| Formula | Symmetry | Case | Functional | Remark | Result |
|---|---|---|---|---|---|
| Sr6(BP4O16)(PO4) | I-4c2 | - | r²SCAN | signs depend on the cell's orientation | e15 component of the piezoelectric stress tensor 0.55 C/m²; e31 component of the piezoelectric stress tensor -0.06 C/m² |
| Rb2KTl3Cl6 | C2/m | - | r2SCAN+rVV10 | - | isochoric specific heat capacity (298 K) 0.284 J g⁻¹ K⁻¹ |
| BaSrCa2Se4 | P2/m | - | r2SCAN+rVV10 | - | single-axis rms displacement u_rms (Ba, 298 K) 0.094 Å; single-axis rms displacement u_rms (Sr, 298 K) 0.099 Å; single-axis rms displacement u_rms (Ca, 298 K) 0.100 Å; single-axis rms displacement u_rms (Se, 298 K) 0.096 Å |
| PtAsS4 | C2/m | at 300 K | r2SCAN+rVV10 | metallic, and in good metals electrons carry most of the heat; the lattice part leaves out scattering by electrons, so may be too high | lattice thermal conductivity κL 7.3 W m⁻¹ K⁻¹; isotopically pure lattice thermal conductivity 7.3 W m⁻¹ K⁻¹; lattice contribution to the thermal conductivity with 100 nm grains 5.1 W m⁻¹ K⁻¹; lattice thermal diffusivity αL 3.9 mm²/s; constant-volume heat capacity 1.88 MJ/(m³ K); anharmonic phonon linewidth as a percentage of phonon frequency (weighted by heat capacity) 2.3 |
| MgPSeS2 | C2/m | at 600 K | r2SCAN+rVV10 | - | median velocity of phonons carrying heat along the best-conducting direction 2.7 km/s; median lifetime of heat-carrying phonons along the direction of highest thermal conductivity 8.4 ps |
| K2PdH4 | I4/mmm | - | r²SCAN | without LO-TO splitting | maximum zone-center phonon frequency (no LO-TO splitting) 1876 cm^-1 |
| Y(CN2)F | P2_1/m | T = 300 K | r²SCAN | - | heat-carrier mean free path (median) 24 nm; median speed of heat-carrying phonons 3.3 km/s; median heat-carrier lifetime 6.6 ps |
| K3SbS4 | Cmc2_1 | mobile electrons | HSE06 + SOC | - | thermoelectric power at 600 K and a carrier density of 1e+18 cm⁻³ -613 μV K⁻¹; thermoelectric power at 600 K and a carrier density of 1e+19 cm⁻³ -416 μV K⁻¹; thermoelectric power at 600 K and a carrier density of 1e+20 cm⁻³ -229 μV K⁻¹; thermoelectric power at 600 K and a carrier density of 1e+21 cm⁻³ -74 μV K⁻¹ |
| HfTiN2 | P4/mmm | - | r²SCAN | - | thermal pressure coefficient along the a axis at 300 K 6.2 MPa/K; compressive thermal stress along b per unit temperature rise in a fixed cell at 300 K 6.2 MPa/K; temperature derivative of thermal pressure in the c direction at 300 K 5.0 MPa/K |
| La2HfO5 | C2/c | mobile electrons | HSE06 + SOC | - | thermoelectric power at 900 K and a carrier density of 1e+18 cm⁻³ -608 μV K⁻¹; thermoelectric power at 900 K and a carrier density of 1e+19 cm⁻³ -410 μV K⁻¹; thermoelectric power at 900 K and a carrier density of 1e+20 cm⁻³ -220 μV K⁻¹; thermoelectric power at 900 K and a carrier density of 1e+21 cm⁻³ -80 μV K⁻¹ |
| Er4Rh7Sb6 | Im-3m | - | r²SCAN | - | rms Fermi velocity 0.34 ×10⁶ m/s; Allen–Dynes logarithmically averaged phonon energy 13 meV; root-mean-square phonon energy ħω_2 weighted by electron–phonon coupling 14 meV; λ⟨ω²⟩ 95 meV²; phonon energy ħω where cumulative λ(ω) reaches λ/2 12 meV; maximum phonon energy 29 meV |
| normal spinel MgAl2O4 | - | mobile electrons | HSE06 + SOC | - | thermoelectric power at 600 K and a carrier density of 1e+18 cm⁻³ -462 μV K⁻¹; thermoelectric power at 600 K and a carrier density of 1e+19 cm⁻³ -267 μV K⁻¹; thermoelectric power at 600 K and a carrier density of 1e+20 cm⁻³ -102 μV K⁻¹ |